When Sn_Y in cubic Y2O3 (Ia-3) (charge 0, spin 1/2, on the Y site with 6 O at a mean 2.28 Å, about S6 symmetry, nucleus: Y with 6 O at 2.25 to 2.33 Å, 3.51 Å from the atom with the most spin, mean of 6 alike) is calculated with HSE (remark: this charge is never the stable one; the isotropic part lacks core polarization), the ⁸⁹Y HFC principal value (smallest in magnitude) is -2.51 MHz, the intermediate-magnitude principal value of the ⁸⁹Y hyperfine tensor is -2.64 MHz and the yttrium-89 principal hyperfine coupling of greatest magnitude is -2.90 MHz.

We ran HSE on a nearest-neighbor S_O–Y_Hf pair in baddeleyite-type HfO2 (charge 0, spin 1/2, on the O site with 3 Hf at a mean 2.08 Å, about C1 symmetry, nucleus: Y with 6 O at 2.16 to 2.32 Å and 1 S at 2.90 Å, part of the defect, 2.9 Å from the atom with the most spin) (remark: this charge is never the stable one; the isotropic part lacks core polarization) and found that its ⁸⁹Y HFC principal value (smallest in magnitude) is -2.94 MHz, its intermediate-magnitude principal value of the ⁸⁹Y hyperfine tensor is -3.02 MHz and its yttrium-89 principal hyperfine coupling of greatest magnitude is -7.91 MHz.